* LiPd4Au2Cd (Pmmm, #47): PET-OMat-S (machine-learned potential) lowest optical phonon at the zone centre (negative if imaginary) 48.49 cm⁻¹
* RuCo5 (P2/m, #10), +1% uniaxial strain along [010]: SevenNet-0 (machine-learned potential) energy relative to the unstrained cell 0.480 meV/atom, uniaxial stress, positive in tension 1.330 GPa